DFT results

r2SCAN and r2SCAN+rVV10 predicts that MgCdSeS (R3m) (remark: signs depend on the cell's orientation) has an electronic contribution to the electro-optic coefficient r33 of 2.05 pm/V, an electronic contribution to the electro-optic coefficient r22 of -1.22 pm/V, an electronic contribution to the electro-optic coefficient r13 of -0.40 pm/V and an electronic contribution to the electro-optic coefficient r51 of -0.41 pm/V.
r2SCAN and r2SCAN+rVV10 gives ordered Mg0.8Zn0.2Se (R3m) (remark: signs depend on the cell's orientation) an electronic contribution to the electro-optic coefficient r22 of -1.15 pm/V, an electronic contribution to the electro-optic coefficient r33 of 1.06 pm/V, an electronic contribution to the electro-optic coefficient r13 of -0.62 pm/V and an electronic contribution to the electro-optic coefficient r51 of -0.64 pm/V.
DFT-r2SCAN predicts that Mg2InTaN4 (I-42m) (remark: signs depend on the cell's orientation) has an electronic contribution to the electro-optic coefficient r41 of 1.30 pm/V and an electronic contribution to the electro-optic coefficient r63 of 1.11 pm/V.
DFT-r2SCAN predicts that langasite-type Ba3Zn3(TeO6)(PO4)2 (remark: signs depend on the cell's orientation) has an electronic contribution to the electro-optic coefficient r11 of 0.55 pm/V and an electronic contribution to the electro-optic coefficient r41 of 0.00 pm/V.
DFT-r2SCAN predicts that SrBi2O4 (I4_1) (remark: signs depend on the cell's orientation) has an electronic contribution to the electro-optic coefficient r33 of -0.78 pm/V, an electronic contribution to the electro-optic coefficient r41 of 0.00 pm/V, an electronic contribution to the electro-optic coefficient r51 of 0.19 pm/V and an electronic contribution to the electro-optic coefficient r13 of 0.19 pm/V.
DFT-r2SCAN predicts that Y2Mo3O12 (P-421m) (remark: signs depend on the cell's orientation) has an electronic contribution to the electro-optic coefficient r63 of -0.70 pm/V and an electronic contribution to the electro-optic coefficient r41 of -0.67 pm/V.
DFT-r2SCAN gives Pb3GeO5 (P2_1) (remark: signs depend on the cell's orientation) an electronic contribution to the electro-optic coefficient r61 of -0.01 pm/V, an electronic contribution to the electro-optic coefficient r63 of -0.16 pm/V, an electronic contribution to the electro-optic coefficient r32 of -0.07 pm/V, an electronic contribution to the electro-optic coefficient r43 of -0.07 pm/V, an electronic contribution to the electro-optic coefficient r22 of 0.42 pm/V and an electronic contribution to the electro-optic coefficient r52 of -0.17 pm/V.
r2SCAN and r2SCAN+rVV10 predicts that WMoSe3S (P-6m2) (remark: signs depend on the cell's orientation) has an electronic contribution to the electro-optic coefficient r22 of 0.33 pm/V.
DFT-r2SCAN predicts that 24R-silicon carbide (R3m) (remark: signs depend on the cell's orientation) has an electronic contribution to the electro-optic coefficient r33 of -0.99 pm/V, an electronic contribution to the electro-optic coefficient r13 of 0.53 pm/V, an electronic contribution to the electro-optic coefficient r51 of 0.52 pm/V and an electronic contribution to the electro-optic coefficient r22 of 0.18 pm/V.
DFT-r2SCAN predicts that ordered Hg0.5Zn0.5S (P-4m2) (remark: signs depend on the cell's orientation) has an electronic contribution to the electro-optic coefficient r51 of 3.06 pm/V and an electronic contribution to the electro-optic coefficient r13 of 3.07 pm/V.
DFT-r2SCAN gives ZrTa(PO4)3 (R3c) (remark: signs depend on the cell's orientation) an electronic contribution to the electro-optic coefficient r33 of 0.49 pm/V, an electronic contribution to the electro-optic coefficient r22 of -0.23 pm/V, an electronic contribution to the electro-optic coefficient r13 of -0.11 pm/V and an electronic contribution to the electro-optic coefficient r51 of -0.11 pm/V.
DFT-r2SCAN gives SrPbGeO4 (P2_12_12_1) (remark: signs depend on the cell's orientation) an electronic contribution to the electro-optic coefficient r63 of 0.40 pm/V, an electronic contribution to the electro-optic coefficient r41 of 0.39 pm/V and an electronic contribution to the electro-optic coefficient r52 of 0.40 pm/V.
DFT-r2SCAN predicts that Mg2Ge2As3P (C2) (remark: signs depend on the cell's orientation) has an electronic contribution to the electro-optic coefficient r61 of 3.75 pm/V, an electronic contribution to the electro-optic coefficient r43 of -3.62 pm/V, an electronic contribution to the electro-optic coefficient r32 of -3.46 pm/V, an electronic contribution to the electro-optic coefficient r12 of 3.57 pm/V, an electronic contribution to the electro-optic coefficient r41 of -3.05 pm/V and an electronic contribution to the electro-optic coefficient r63 of -2.66 pm/V.
r2SCAN and r2SCAN+rVV10 gives AgAlTeSe (I212121) (remark: signs depend on the cell's orientation) an electronic contribution to the electro-optic coefficient r41 of -1.80 pm/V, an electronic contribution to the electro-optic coefficient r52 of -1.84 pm/V and an electronic contribution to the electro-optic coefficient r63 of -1.76 pm/V.
r2SCAN and r2SCAN+rVV10 predicts that barium trisulfide (BaS3) (P2_12_12) (remark: signs depend on the cell's orientation) has an electronic contribution to the electro-optic coefficient r41 of -0.25 pm/V, an electronic contribution to the electro-optic coefficient r63 of -0.39 pm/V and an electronic contribution to the electro-optic coefficient r52 of -0.38 pm/V.
DFT-r2SCAN predicts that Li8TaNb7O24 (R3) (remark: signs depend on the cell's orientation) has an electronic contribution to the electro-optic coefficient r33 of -3.97 pm/V, an electronic contribution to the electro-optic coefficient r51 of -1.05 pm/V, an electronic contribution to the electro-optic coefficient r13 of -1.00 pm/V, an electronic contribution to the electro-optic coefficient r22 of 0.10 pm/V, an electronic contribution to the electro-optic coefficient r11 of 0.02 pm/V and an electronic contribution to the electro-optic coefficient r41 of 0.00 pm/V.
DFT-r2SCAN predicts that Li2SnTeO6 (Pnn2) (remark: signs depend on the cell's orientation) has an electronic contribution to the electro-optic coefficient r13 of 0.26 pm/V, an electronic contribution to the electro-optic coefficient r51 of 0.23 pm/V, an electronic contribution to the electro-optic coefficient r42 of -0.38 pm/V, an electronic contribution to the electro-optic coefficient r23 of -0.38 pm/V and an electronic contribution to the electro-optic coefficient r33 of 0.10 pm/V.
DFT-r2SCAN predicts that BiZnO3 (R3) (remark: signs depend on the cell's orientation) has an electronic contribution to the electro-optic coefficient r51 of 2.42 pm/V, an electronic contribution to the electro-optic coefficient r41 of 0.00 pm/V, an electronic contribution to the electro-optic coefficient r11 of -1.16 pm/V, an electronic contribution to the electro-optic coefficient r33 of 0.99 pm/V, an electronic contribution to the electro-optic coefficient r22 of -1.27 pm/V and an electronic contribution to the electro-optic coefficient r13 of 2.13 pm/V.
DFT-r2SCAN gives Li2SeO4·H2O (P2_1) (remark: signs depend on the cell's orientation) an electronic contribution to the electro-optic coefficient r22 of 0.36 pm/V, an electronic contribution to the electro-optic coefficient r32 of -0.27 pm/V, an electronic contribution to the electro-optic coefficient r52 of 0.08 pm/V, an electronic contribution to the electro-optic coefficient r12 of -0.18 pm/V, an electronic contribution to the electro-optic coefficient r41 of 0.08 pm/V and an electronic contribution to the electro-optic coefficient r43 of -0.26 pm/V.
r2SCAN and r2SCAN+rVV10 gives IrSF (P3m1) (remark: signs depend on the cell's orientation) an electronic contribution to the electro-optic coefficient r33 of 7.11 pm/V, an electronic contribution to the electro-optic coefficient r22 of -1.63 pm/V, an electronic contribution to the electro-optic coefficient r51 of -1.84 pm/V and an electronic contribution to the electro-optic coefficient r13 of -0.70 pm/V.
DFT-r2SCAN gives Zn2SiSe4 (I-42m) (remark: signs depend on the cell's orientation) an electronic contribution to the electro-optic coefficient r41 of -2.55 pm/V and an electronic contribution to the electro-optic coefficient r63 of -2.61 pm/V.
DFT-r2SCAN predicts that TiTa(PO4)3 (R3c) (remark: signs depend on the cell's orientation) has an electronic contribution to the electro-optic coefficient r33 of -0.22 pm/V, an electronic contribution to the electro-optic coefficient r22 of 0.25 pm/V, an electronic contribution to the electro-optic coefficient r13 of 0.24 pm/V and an electronic contribution to the electro-optic coefficient r51 of 0.25 pm/V.
DFT-r2SCAN gives BiTa7O19 (P6_322) (remark: signs depend on the cell's orientation) an electronic contribution to the electro-optic coefficient r41 of 0.00 pm/V.
DFT-r2SCAN gives La3SiO2N3 (Fmm2) (remark: signs depend on the cell's orientation) an electronic contribution to the electro-optic coefficient r33 of -0.51 pm/V, an electronic contribution to the electro-optic coefficient r13 of 0.15 pm/V, an electronic contribution to the electro-optic coefficient r23 of 0.22 pm/V, an electronic contribution to the electro-optic coefficient r42 of 0.22 pm/V and an electronic contribution to the electro-optic coefficient r51 of 0.15 pm/V.
r2SCAN and r2SCAN+rVV10 predicts that Ca(SCN)2·4H2O (P3_221) (remark: signs depend on the cell's orientation) has an electronic contribution to the electro-optic coefficient r11 of -0.15 pm/V and an electronic contribution to the electro-optic coefficient r41 of 0.00 pm/V.
DFT-r2SCAN gives Ca7NbSi4O17F (Pc) (remark: signs depend on the cell's orientation) an electronic contribution to the electro-optic coefficient r51 of -0.03 pm/V, an electronic contribution to the electro-optic coefficient r11 of -0.07 pm/V, an electronic contribution to the electro-optic coefficient r31 of -0.07 pm/V, an electronic contribution to the electro-optic coefficient r53 of -0.07 pm/V, an electronic contribution to the electro-optic coefficient r21 of -0.05 pm/V and an electronic contribution to the electro-optic coefficient r23 of 0.07 pm/V.
DFT-r2SCAN predicts that ZnAlAsS (R3m) (remark: signs depend on the cell's orientation) has an electronic contribution to the electro-optic coefficient r51 of -1.14 pm/V, an electronic contribution to the electro-optic coefficient r22 of -1.25 pm/V, an electronic contribution to the electro-optic coefficient r13 of -1.13 pm/V and an electronic contribution to the electro-optic coefficient r33 of 1.64 pm/V.
DFT-r2SCAN predicts that Bi2Cu2O2SeS (P4mm) (remark: signs depend on the cell's orientation) has an electronic contribution to the electro-optic coefficient r33 of 0.19 pm/V, an electronic contribution to the electro-optic coefficient r13 of -0.03 pm/V and an electronic contribution to the electro-optic coefficient r51 of -0.03 pm/V.
DFT-r2SCAN predicts that CaTiSi2O7 (C2) (remark: signs depend on the cell's orientation) has an electronic contribution to the electro-optic coefficient r41 of 1.18 pm/V, an electronic contribution to the electro-optic coefficient r43 of -0.71 pm/V, an electronic contribution to the electro-optic coefficient r32 of -0.75 pm/V, an electronic contribution to the electro-optic coefficient r52 of 1.18 pm/V, an electronic contribution to the electro-optic coefficient r63 of 1.14 pm/V and an electronic contribution to the electro-optic coefficient r12 of -0.38 pm/V.
r2SCAN and r2SCAN+rVV10 gives AgGaTeSe (I2_12_12_1) (remark: signs depend on the cell's orientation) an electronic contribution to the electro-optic coefficient r41 of -4.25 pm/V, an electronic contribution to the electro-optic coefficient r52 of -4.24 pm/V and an electronic contribution to the electro-optic coefficient r63 of -4.22 pm/V.
DFT-r2SCAN predicts that Mg2SnO4 (P4122) (remark: signs depend on the cell's orientation) has an electronic contribution to the electro-optic coefficient r41 of 0.00 pm/V.
DFT-r2SCAN predicts that Ca4P6N12S (I-43m) (remark: signs depend on the cell's orientation) has an electronic contribution to the electro-optic coefficient r41 of -0.40 pm/V.